Simulation summary

crystal	space group	method	computed E_gap [eV]
CuAgSb2Se4	Pmn21	PBEsol+U	0.69